Calculated properties

InAuSb2 [#12] was studied in MACE-MPA-0 (machine-learned potential), where its volume equals 26.0 Å³/atom.
ZrO2 [P42/nmc] (-2.4% biaxial strain in the (110) plane) was studied in mBJ (remark: doubtful), where its hole mass (harmonic mean over directions) equals 1.380 m_e.
Within mBJ, inverse spinel MgIn2O4 [#74] is found to have a theoretical band gap of 3.32 eV.
Within PW91, In2PAs [#115] (+2% biaxial strain in the (110) plane) is found to have an energy relative to the unstrained cell of 4.487 meV/atom and a mean in-plane stress, positive in tension of 1.425 GPa.
Within r2SCANh, Cd2Zn2Se2TeS [#156] is found to have a theoretical band gap of 0.85 eV.
Sn2SSe3 [#12] (-1% biaxial strain in the (100) plane) was studied in PBEsol+D3, where its theoretical smallest direct gap equals 0.586 eV.
Within PET-OMat-S (machine-learned potential), CoAuCuIn [#216] (-3.6% biaxial strain in the (110) plane, other dimensions held) is found to have an energy relative to the unstrained cell of 41.44 meV/atom and a mean in-plane stress, positive in tension of -13.62 GPa.
Within HSE06@PBE, a freestanding sheet of CaSn3O4 is found to have a theoretical band gap of 2.67 eV.